Calculated properties

[HSE] 4H-SiC in P6₃mc, B dopant on a C site (B(C)), 4H polytype, charge 0, spin 1/2, on the quasi-cubic site of C, about C1 symmetry, nucleus: C with 4 Si at 1.87 to 1.89 Å, 3.07 Å from the atom with the most spin: A(¹³C) principal value (smallest in magnitude) = 0.21 MHz, ¹³C hyperfine principal value A_2 (intermediate in magnitude) = 0.66 MHz, principal ¹³C hyperfine coupling constant of largest magnitude = 8.54 MHz, core contribution to A_iso(¹³C) = -2.98 MHz
[HSE] cubic C in Fd3̄m, substitutional F impurity (F(C)), charge -1, spin 1, about C3v symmetry, nucleus: C with 4 C at 1.46 to 1.55 Å, 1.46 Å from the atom with the most spin, mean of 3 alike: A(¹³C) principal value (smallest in magnitude) = -10.3 MHz, ¹³C hyperfine principal value A_2 (intermediate in magnitude) = -11.7 MHz, principal ¹³C hyperfine coupling constant of largest magnitude = -12.1 MHz, core contribution to A_iso(¹³C) = 1.41 MHz